DFT results

With r2SCAN+rVV10, we obtain for a (100)-oriented monoclinic AgAuCl4 surface [C2/c, No. 15] (terminated by Cl over Cl and AgAu, from the bulk band edges) an ionization potential of 6.93 eV. With HSE06 hybrid DFT, we obtain for a (100)-oriented monoclinic K2Nb3O5Cl7 surface [C2/c, No. 15] (terminated by K over 3 Cl, from the bulk band edges) an ionization potential of 7.92 eV. Calculations on a (10-11)-oriented rhombohedral Sr3GaRhO6 surface [R-3c, No. 167] (terminated by a half-occupied layer of Rh over O, from the bulk band edges) with r2SCAN meta-GGA yield an ionization potential of 4.35 eV. Calculations on the (001) surface of Y4MgV3O12 [P-1] (ending in 0.5 O (out of 2 O) over Y2O2, 2 O and 2 V, from the bulk band edges) with r2SCAN+U yield an ionization potential of 4.10 eV. With HSE06 hybrid DFT, we obtain for a (110)-oriented antifluorite Na2Te surface (terminated by a half-occupied layer of Na2Te over Na2Te, from the bulk band edges) an ionization potential of 5.11 eV. Calculations on a (101)-oriented tetragonal Cs4TlSbCl12 surface [I41/amd, No. 141] (terminated by a half-occupied layer of Cs2Cl2 over TlCl4, from the bulk band edges) with HSE06 hybrid DFT yield an ionization potential of 7.19 eV. Calculations on the (0001) surface of Ga2Al4O9 [P-3c1] (ending in Al over 3 O and Al, from the bulk band edges) with HSE06 hybrid DFT yield an ionization potential of 7.52 eV. Calculations on the (001) surface of Ca4As2S [I-42d] (ending in half a plane of S over 2 Ca, from the bulk band edges) with r2SCAN meta-GGA yield an ionization potential of 3.81 eV. With r2SCAN+rVV10, we obtain for a (010)-oriented orthorhombic TlPbI3 surface [Cmcm, No. 63] (terminated by a half-occupied layer of Tl over 2 I, from the bulk band edges) an ionization potential of 5.61 eV. Calculations on a (10-14)-oriented rhombohedral Sr2RhRuO6 surface [R-3, No. 148] (terminated by 2 O over Sr2RhRuO2, from the bulk band edges) with r2SCAN meta-GGA yield an ionization potential of 5.26 eV. Calculations on the (001) surface of parawollastonite (CaSiO3) [P21/c, No. 14] (terminated by O over Ca and SiO, from the bulk band edges) with HSE06 hybrid DFT yield an ionization potential of 7.35 eV. Calculations on the (010) surface of Ca4BiNTe [Cmcm] (ending in 2 Ca over BiTe, from the bulk band edges) with HSE06 hybrid DFT yield an ionization potential of 3.87 eV. Calculations on a (110)-oriented cubic PuO2 surface [Fm-3m, No. 225] (terminated by PuO2 over PuO2, from the bulk band edges) with r2SCAN meta-GGA yield an ionization potential of 4.46 eV. With r2SCAN+rVV10, we obtain for a (100)-oriented orthorhombic AgSbO(SeO3)2 surface [Cmcm, No. 63] (terminated by Se over O, from the bulk band edges) an ionization potential of 5.13 eV. With HSE06 hybrid DFT, we obtain for a (100)-oriented monoclinic HfSe3 surface [P21/m, No. 11] (terminated by Se over Se and Hf, from the bulk band edges) an ionization potential of 5.43 eV. Calculations on a (100)-oriented monoclinic Y2WO6 surface (terminated by a half-occupied layer of YO2 over O, from the bulk band edges) with HSE06 hybrid DFT yield an ionization potential of 7.51 eV.